DFT results

1. dried amorphous SiO2, with strained, exposed Si and 1.4 free OH per nm², C atom (bonded to 2 H and 2 C; C-C 1.52 to 1.54 Å) of intact adsorbed BuPO3H2, coverage 0.69 per nm²: r2SCAN ΔSCF on r2SCAN+rVV10 geometries (remark: its lab check passed, but had no case like this; one small patch, and a learned potential made the glass; the surface is metastable, as it has a lower form; at best metastable, as a reacted form is lower) C 1s BE (vs. E_vac of the adsorbate-free surface, one-point calibration to experiment) 291.34 eV